Simulation summary

a shorted capacitor of wurtzite AlN (0001) between Ru(0001) electrodes, 8 cation planes thick, hcp Ru strained to fit the film, abrupt single-domain model, at the interface that the polarization points toward
functional: r2SCAN+rVV10
remark: not checked against measurements
areal density of contacts from the film's Al to the electrode's Ru: 24.0 per nm²
shortest length of contacts from the film's Al to the electrode's Ru: 2.65 Å
mean length of contacts from the film's Al to the electrode's Ru: 2.85 Å